{"formula": "glassy InGaZnO4", "case": "O atom (neighbours Ga at 1.83 Å (which has 4 O), Zn at 1.87 Å (4 O), Zn at 2.05 Å (5 O), Zn at 2.24 Å (5 O); 3.67 Å from the defect) at an O vacancy holding one H (charge -1; as H on metal; the missing O was bonded to 2 In and 1 Zn; nearest metals In at 2.0 Å, In at 2.1 Å, Zn at 2.4 Å, Ga at 2.8 Å and Ga at 2.9 Å)", "xc": "r²SCAN", "remark": "such values missed their lab check; a learned potential made the glass; metals trap two of the electrons, and in HSE06 such forms are almost never as stable as charge +1; the sign means little, as η is near 1", "quadrupole coupling C_Q of ¹⁷O [MHz]": 1.81, "field-gradient asymmetry η": 0.92}